β-silicon nitride, Cr interstitial migration, charge state +1, unpaired electrons: 5 by DFT-r2SCAN -> migration energy barrier along the [0 0 1] direction 0.13 eV
SiC, Ge migration by the vacancy mechanism, 4H, on Si's site, paired with a vacancy of Si, charge 0, unpaired electrons: 2 by DFT-r2SCAN (remark: this method missed its lab check) -> activation energy for migration at least along [2 1 0] 4.68 eV
ZnTe, Li migration by the interstitial mechanism, zinc-blende, charge +1 by RPA+ on r2SCAN's orbitals (remark: this method missed its lab check) -> migration barrier in all three dimensions 0.33 eV
θ-alumina, O-vacancy-assisted migration of O-site C, charge state 0 by RPA+ on r2SCAN's orbitals (remark: r2SCAN's barrier changed by +0.39 eV from the smaller supercell to the larger, so it may not be converged in the cell's size; this method missed its lab check) -> diffusion barrier along [0 1 0] 3.52 eV
rutile germanium dioxide, W interstitial migration, charge state +3, unpaired electrons: 1 by RPA+ on r2SCAN's orbitals (remark: this method missed its lab check) -> diffusion barrier along [0 0 1] 2.29 eV
HfO2 in P21/c, Cr migration by the interstitial mechanism, monoclinic, charge +3, unpaired electrons: 3 by DFT-HSE06 -> migration energy barrier along the [1 0 1] direction 2.55 eV
GaN, Y migration by the vacancy mechanism, wurtzite, on Ga's site, paired with a vacancy of Ga, charge -3 by RPA+ on HSE06's orbitals (remark: this method missed its lab check) -> energy barrier for diffusion within the (0 0 1) plane 2.60 eV
rhombohedral lanthanum aluminate, F interstitial migration, charge state -1 by RPA+ on r2SCAN's orbitals (remark: this method missed its lab check) -> migration barrier in all three dimensions 0.93 eV
Ge (germanium), Sb interstitial migration, charge state +1 by DFT-HSE06 -> energy barrier for three-dimensional migration 0.91 eV
zinc blende ZnS, S-vacancy-assisted migration of S-site Cl, charge state +3 by CCSD(T) embedded in RPA+ (remark: The guest and the vacancy have formal charges of one sign, so they may repel, and be kept together only by the definition; this method missed its lab check) -> migration barrier in all three dimensions 1.53 eV
ZnSe, Zr migration by the interstitial mechanism, zinc-blende, charge +2, unpaired electrons: 2 by RPA+ on HSE06's orbitals (remark: The search reached its limit of time before it had tried every likely hop, so a lower path is likelier than usual; If the spin changes on the way, to 0 unpaired electrons, the barrier in r2SCAN could be as low as 0.74 eV; If the spin changes on the way, to 0 unpaired electrons, the barrier in HSE06 could be as low as 0.90 eV; this method missed its lab check) -> migration barrier in all three dimensions 1.44 eV
hexagonal boron nitride, vanadium interstitial migration, charge state +2, unpaired electrons: 3 by RPA+ on r2SCAN's orbitals (remark: this method missed its lab check) -> energy barrier for diffusion within the (0 0 1) plane 1.42 eV